crystal & space group & system & theory & remark & result \\
\hline
Si(100)-(2×1), with one H on each dimer atom & - & reaction aniline → NHPh* + H* (by N-H scission, opening one of the surface's Si-Si bonds), 1.18 nm² cell, gas at 10 Pa & transition-state theory on ωB97M-V//r2SCAN+rVV10 & r2SCAN+rVV10 missed its lab check on sticking probabilities; the product can fall back, so it assumes a further step that takes 1 s; the saddle covers only part of the step & log10 of the net rate per site in s⁻¹, ignoring competing reactions (150 °C) -8.8; log10 of the net rate per site in s⁻¹, ignoring competing reactions (250 °C) -7.3; log10 of the net rate per site in s⁻¹, ignoring competing reactions (350 °C) -7.0; log10 of the net rate per site in s⁻¹, ignoring competing reactions (450 °C) -7.7 \\
gaseous BEtCl2 & - & name: dichloro(ethyl)borane & r2SCAN-D4//ωB97X-D3(BJ) & not checked against measurements; the ion is at best metastable & adiabatic electron affinity 0.22 eV; anion vertical detachment energy 1.29 eV \\
amorphous AlOF & - & reaction Al* + 3 F* + 2 CO(g) → Al vacancy + AlF3(CO)2(g) at a top Al atom (originally bonded to 4 F and 2 O), 1.39 nm² cell of a rebuilt version of the surface & HSE06-D3(BJ)//r2SCAN+rVV10 & not checked against measurements; one site of one small amorphous model & overall reaction energy per atom removed 4.21 eV \\
bare Mo(110) & - & reaction MoOF4 → MoOF3* + F* at a full inhibitor layer of butanethiol (bound by BuSH → C4H9S* + ½ H2; 5.9 per nm²), 1.54 nm² cell & rev-vdW-DF2//r2SCAN+rVV10 & not checked against measurements; from a constrained structure, not a true saddle; its electronic state is in doubt; the inhibitors move aside, over an unknown barrier; the top may be a constrained point on the way into the layer & transition-state energy (relative to the separated reactants) 0.76 eV \\
surface reaction CNC(CH2)NC(ads) → CH2CNC(ads) + CN(ads) on Ru(0001) at an initial CN coverage of 3.9 nm⁻² & - & 1.02 nm² cell & optB88-vdW//rev-vdW-DF2 & not checked against measurements; the layer rearranges into a higher form than its reference, and a lower one may exist & reaction energy (each species adsorbed separately) 0.59 eV \\
MoCl5 adsorbed on amorphous SiO2 with 4.1 F per nm² & - & coverage 0.69 per nm², intact & r2SCAN+rVV10 & one small patch, and a learned potential made the glass; the surface is metastable, as it has a lower form & shortest nonbonded distance from adsorbate Mo to surface O 3.58 Å; largest change in Mo-Cl bond length on adsorption -0.060 Å \\
gas-phase ion-pair formation e⁻ + Si(allyl)(OMe)3 → Si(OMe)3⁺ + allyl⁻ + e⁻ & - & - & B2GP-PLYP-D3(BJ)//ωB97X-D3(BJ) & not checked against measurements & thermochemical threshold energy at 0 K 8.92 eV \\
MoOCl$_{4}$* + H* → MoOCl$_{3}$* + HCl* on Si-terminated Mo$_{3}$Si(110) & - & - & rev-vdW-DF2 & the saddle is only one stage's, and another may be higher; DFT didn't follow the whole path & Mo-Cl distance in the transition state (breaking bond) 2.73 Å; Cl-H distance in the transition state (forming bond) 1.66 Å; magnitude of the transition state's imaginary frequency (rigid slab) 871 cm-1; net Bader charge on the adsorbate in the transition state -1.25 e; zero-point correction to the forward barrier -0.13 eV \\
tetragonal titanium trialuminide & I4/mmm & freestanding [100]-oriented nanowire, 0.65 nm in diameter,, D022 structure, 8 atoms per repeat, as Al6Ti2 & PBEsol on rescaled r2SCAN geometries & - & largest atomic magnetic moment 0.77 μB; lowest atomic magnetic moment (negative if opposed to the largest) -0.01 μB; net sum of the atomic magnetic moments (per 8-atom cell) 0.82 μB \\
orthorhombic Pca2_1 Hf$_{0.5}$Zr$_{0.5}$O$_{2}$ with Y and Ga on 6.25% and 6.25% of the cation sites and compensating V_O on 3.12% of the O sites & - & cell and ions relaxed to zero stress, single Hf$_{14}$Zr$_{14}$Y$_{2}$Ga$_{2}$O$_{62}$ SQS cell & DFT (PBEsol) & not checked against measurements & mean optical permittivity 5.16 \\
ethylenediamine-assisted hydrolysis of the Ge–Si bond in Ge(SiH$_{3}$)(OH)$_{2}$-SiH$_{3}$ (SiGe cluster model) in aqueous solution & - & 3 additional explicit water molecules, 1 M etchant, associative mechanism & r2SCAN-D4/SMD//B3LYP-D4 & this method missed its lab check; the change with temperature is unreliable; ωB97M-V's barriers for Ge and SiGe are far above those from measured etch rates & log10 of the Eyring rate per bond in s⁻¹ (80 °C, 1 mol/L of etchant) -2.0 \\
gaseous Nb(O)H2⁻ & - & triplet, anion of: dihydridooxoniobium & ωB97X-D3(BJ) & - & Nb-O distance 1.722 Å; Nb-H distance (center to ligand) 1.897 Å; H-Nb-H angle 125 degrees; H-Nb-O angle 117 degrees \\
a-SiO$_{2}$ (1 OH per 6 Si, Si$_{36}$O$_{75}$H$_{6}$ supercell) & - & one CO2 molecule, energetically preferred site in one glass model, centered 2.77 Å from the nearest atom of the unperturbed network, closest approach O–H at 2.69 Å, guest at rest & r2SCAN+rVV10 & the glass is a bond-switching model & harmonic wavenumber of the guest with the glass held still (highest mode) 2420 cm-1; harmonic wavenumber of the guest with the glass held still (2nd highest mode) 1360 cm-1; harmonic wavenumber of the guest with the glass held still (3rd highest mode) 640 cm-1; harmonic wavenumber of the guest with the glass held still (4th highest mode) 630 cm-1; harmonic wavenumber of the guest with the glass held still (5th highest mode) 150 cm-1; harmonic wavenumber of the guest with the glass held still (6th highest mode) 120 cm-1 \\
bare TiN(100) surface & - & reaction Ru(EtCp)(dmpd) → Ru(EtCp)* + dmpd* (Ru(EtCp)(dmpd) = (2,4-dimethylpentadienyl)(ethylcyclopentadienyl)ruthenium) at a full inhibitor layer of acetic acid (bound by AcOH → C2H3O2* + ½ H2; 5.6 per nm²), less one molecule per cell,, lateral cell area 1.78 nm², under 10 Pa of gas & transition-state theory on optB88-vdW//r2SCAN+rVV10 & not checked against measurements; from a constrained structure, not a true saddle; with estimated vibrations & Arrhenius activation energy of the reaction from the adsorbed state (250 °C) 3.15 eV; log10 of the rate constant of the reaction from the adsorbed state in s⁻¹ (250 °C) -16.8; log10 of the reaction probability per collision (250 °C) -22.8 \\
gas-phase reaction HF + cyclo[NHSiH2NHSiH2] → NH2SiH2NHSiH2F & - & second reactant: a molecular model of a silazane ring of two Si; surface modeled: silicon nitride & ωB97X-D3(BJ) & - & H-F distance (reacting bond in the first reactant) 0.93 Å; H-F Mayer bond order (reacting bond in the first reactant) 0.97 \\
SiH$_{3}$N(CH$_{3}$)$_{2}$* dissociation into N(CH$_{3}$)$_{2}$* + SiH$_{3}$* on the silicon-terminated (210) surface of TiSi (b < c < a setting) & - & - & RPBE//rev-vdW-DF2 & not checked against measurements & reaction energy (each species adsorbed separately) 0.12 eV \\
V_O in a-In-Zn-O (In:Zn = 2:1) & - & 168-atom supercell, sample 3 & r2SCAN meta-GGA & a learned potential made the glass; not checked against measurements; the RPA puts such levels lower in energy; corrected for the glass's own relaxation; the neutral vacancy may ionise in a larger cell & transition level below conduction band (+2/0, between each charge's most stable site) -0.51 eV \\
Cu2O(100) with 5.6 bridging OH per nm² (a model of copper's native oxide) & - & reaction O-H* + SiMe2(NMe2)2 → O-SiMe2(NMe2)* + HNMe2 (SiMe2(NMe2)2 = bis(dimethylamino)dimethylsilane), 1.43 nm² cell, gas at 10 Pa & transition-state theory on r2SCAN+rVV10 & this method missed its lab check on sticking probabilities & log10 of the net rate per site in s⁻¹, ignoring competing reactions (150 °C) -1.7; log10 of the net rate per site in s⁻¹, ignoring competing reactions (250 °C) -1.9; log10 of the net rate per site in s⁻¹, ignoring competing reactions (350 °C) -2.1; log10 of the net rate per site in s⁻¹, ignoring competing reactions (450 °C) -2.2 \\
gaseous Ti(NCO)(OMe)3 & - & name: (isocyanato)trimethoxotitanium & r2SCAN-D4//ωB97X-D3(BJ) & not checked against measurements & vertical ionization energy 9.20 eV; adiabatic ionization energy 9.05 eV; vertical electron affinity 0.00 eV; adiabatic electron affinity 0.64 eV; anion vertical detachment energy 1.35 eV \\
F loss from OsF$_{4}$⁺ to give OsF$_{3}$⁺ in the gas phase & - & - & ωB97M-V//ωB97X-D3(BJ) & not checked against measurements; a ground state's spin is unsure & dissociation energy at 0 K 2.61 eV \\
gas-phase reaction SiH4 + HF → SiH3F + H2 & - & - & transition-state theory on ωB97M-V//PBE0-D3(BJ) & not checked against measurements; the barrier from the reactants' complex may be much higher & log10 of the rate per molecule in s⁻¹ under 100 Pa of the co-reactant (200 °C) -10.1; log10 of the rate per molecule in s⁻¹ under 100 Pa of the co-reactant (300 °C) -7.5; log10 of the rate per molecule in s⁻¹ under 100 Pa of the co-reactant (400 °C) -5.8 \\
gaseous Ru(CO)2(CNMe) & - & name: dicarbonyl(methyl isocyanide)ruthenium & r2SCAN-D4//ωB97X-D3(BJ) & not checked against measurements & vertical ionization energy 6.66 eV; adiabatic ionization energy 6.63 eV; vertical electron affinity 0.92 eV; adiabatic electron affinity 1.55 eV; anion vertical detachment energy 1.98 eV \\
Ruddlesden-Popper-type Ba$_{2}$ZrO$_{4}$ & - & fully optimized at 0 GPa, I4/mmm space group & r2SCAN+rVV10 & not checked against measurements; functionals give different space groups & share of O in the valence band edge 0.93; share of Ba in the valence band edge 0.05; share of Zr in the conduction band edge 0.90; share of Ba in the conduction band edge 0.07 \\
gaseous Ga(NMe2)2 & - & - & PBE0-D3(BJ) & - & dipole moment 0.38 D; HOMO energy -5.34 eV; calculated HOMO-LUMO gap 2.82 eV; zero-point energy 427.2 kJ/mol; standard entropy at 298 K 428 J/(mol K); harmonic wavenumber of the strongest infrared band 2969 cm-1 \\
cubic SrTiO3 & Pm-3m & Si on Sr's site & r2SCAN with HSE06 band edges & the perfect host is probably unstable at 0 K; a further charge may be stable & highest stable charge 2 e; lowest stable charge 0.00 e \\
orthorhombic V$_{3}$B$_{4}$ & Immm & J ∥ [010] on (100), single crystal, Fuchs-Sondheimer-type diffuse surfaces with p = 0 & r2SCAN + a Boltzmann size-effect model & not checked against measurements; its bulk resistivity comes from a calculation that missed its lab check & square-wire resistivity at 295 K (5 nm wide) 32.3 μΩ cm; square-wire resistivity at 295 K (10 nm wide) 21.7 μΩ cm; square-wire resistivity at 295 K (20 nm wide) 16.2 μΩ cm \\
gaseous CuI & - & name: copper monoiodide & binary-encounter-Bethe (BEB) theory on Hartree-Fock orbitals with an ωB97M-V threshold & not checked against measurements; its ionization threshold is unsure; Hartree-Fock's electronic state may differ from DFT's & total electron-impact ionization cross section at 70 eV 9.14 Å²; total electron-impact ionization cross section at 100 eV 8.60 Å²; total electron-impact ionization cross section at 200 eV 6.81 Å²; total electron-impact ionization cross section at 500 eV 4.21 Å²; total electron-impact ionization cross section at 1000 eV 2.65 Å² \\
SiMe3Cl adsorbed on amorphous Al2O3 with 7.2 OH per nm² & - & coverage 0.90 per nm², reacted: split into SiC3H9 (on O) and Cl (unbound), 1 Si-Cl bond opened & ωB97M-V//r2SCAN+rVV10 & not checked against measurements; one small patch, and a learned potential made the glass; the surface is metastable, as it has a lower form; other products may be lower & reactive adsorption energy from the gas (negative if exothermic) -1.64 eV \\
cation-anion co-doped m-Hf$_{0.5}$Zr$_{0.5}$O$_{2}$ (P21/c), La on 12.5% of cation sites, F on 6.25% of anion sites & - & cell and ions relaxed to zero stress, single Hf$_{14}$Zr$_{14}$La$_{4}$O$_{60}$F$_{4}$ SQS cell & r2SCAN+rVV10 & - & monoclinic angle 98.6 degrees; volume per cation site 36.40 Å³ \\
charge-compensated Ca-doped tetragonal Hf$_{0.5}$Zr$_{0.5}$O$_{2}$ (P42/nmc) with Ca on 9.38% of cation sites and vacancies on 4.69% of O sites & - & cell and ions relaxed to zero stress, single Zr$_{15}$Hf$_{14}$Ca$_{3}$O$_{61}$ SQS cell & DFT (PBEsol) & not checked against measurements; the tetragonal cell is distorted, and is tetragonal only on average; nearer to cubic than to tetragonal & shortest edge of the pseudocubic cell 5.101 Å; middle edge of the pseudocubic cell 5.112 Å; longest edge of the pseudocubic cell 5.119 Å \\
zircon-type ZrSiO$_{4}$ & - & substitutional Ir impurity at the Zr site & DD-RSH-CAM & - & distance from the Ir atom to its nearest neighbour, O (charge +2) 1.92 Å; displacement of the Ir atom from the lattice site (charge +2) 0.24 Å; distance from the Ir atom to its nearest neighbour, O (charge +1) 2.00 Å; displacement of the Ir atom from the lattice site (charge +1) 0.24 Å; distance from the Ir atom to its nearest neighbour, O (charge 0) 1.95 Å; displacement of the Ir atom from the lattice site (charge 0) 0.50 Å \\
beta-gallia & C2/m & substitutional Mn impurity at the Ga site, charge 0, spin 2, on the Ga site with 6 O at a mean 2.00 Å, about C1 symmetry, nucleus: Ga with 6 O at 1.90 to 2.13 Å, 3.06 Å from the atom with the most spin & HSE06 hybrid DFT & the isotropic part lacks core polarization & isotropic ⁶⁹Ga hyperfine coupling a 8.50 MHz; axial ⁶⁹Ga hyperfine coupling b (A∥ = a + 2b) 0.69 MHz \\